Computed values

Task: estimate the DFT (r2SCAN) result for Li5Ta3O10 (P-1).
Answer: mean atomic volume 11 Å3/atom

Q: What does BSE on r²SCAN give for Cs(OF2)(PF6) (P-1)?
A: The oxygen K-edge XANES linear dichroic signal is 24.29 Mb and the Bethe-Salpeter exciton binding energy E_b of the first O 1s absorption peak is 9.1 eV.

Task: estimate the DFT (r2SCAN) result for tetragonal TiMnCo4Ge2 (I41/amd, tetragonal).
Answer: G 106 GPa and modulus of elasticity 271 GPa

Task: estimate the DFT (r2SCAN) result for Sn5O8 (P42/m).
Answer: heat of formation -1.7 eV atom⁻¹

Task: estimate the DFT (r2SCAN) result for the (11-28) surface plane of hexagonal SmNiP (P63/mmc, hexagonal) (no spin).
Answer: work function Φ 3.4 eV

Task: estimate the DFT (r2SCAN) result for the (331) surface of MgZn7Se8 (F-43m).
Answer: γ_surf 0.6 J/m²

Task: estimate the r²SCAN+rVV10 result for tetragonal CdZn2As2 (P42/nmc, tetragonal).
Answer: mean atomic volume 22 Å3/atom

Task: estimate the AMSET without the carriers' screening of phonons (r²SCAN's bands fitted to HSE06's, with spin-orbit coupling) result for monoclinic TeSe2 (P2/c, monoclinic) (temperature: 300, bands: hse06, carriers: holes, doping: 19).
Answer: p-type carrier mobility at 300 K computed with AMSET 64 cm²/(V s), AMSET-calculated p-type mobility at 300 K along the axis with the second-highest mobility 56 cm²/(V s), POP share of the total hole scattering rate at 300 K (pure crystal) 89 %, 1/τ_POP (holes, pure crystal, 300 K) 38.6 per ps, AMSET-calculated mobility at 300 K for a hole concentration of 10¹⁹ cm⁻³ 40 cm²/(V s) and p-type conductivity at p = 10¹⁹ cm⁻³ and 300 K (AMSET) 64 S/cm